Calculated properties

Within DFT (r2SCAN), a neutral Zr-on-Ti antisite in rhombohedral ZrTiN2 (space group R-3m) (cell size N_atoms = 28) is found to have a mean density of states in a window of roughly ±0.4 eV centred on E_F of 0.386 states/eV per atom.
Ni-site Ga (6-fold site) in tetragonal trinickel tetrasulfide (space group I4_1/amd) (substituted fraction x = 1/12) was studied in DFT-LDA, where its mean density of states in a window of roughly ±0.4 eV centred on E_F equals 0.569 states/eV per atom.
Zr substituting for Hf (site 2 of 2) in Hf3Ti3O (space group Cm) (16.7% Zr) was studied in DFT-LDA, where its mean density of states in a window of roughly ±0.4 eV centred on E_F equals 0.903 states/eV per atom.
Within DFT (PBEsol), a neutral H interstitial in alpha-MoSi2 (space group I4/mmm) (27-atom cell) is found to have a mean density of states in a window of roughly ±0.4 eV centred on E_F of 0.148 states/eV per atom.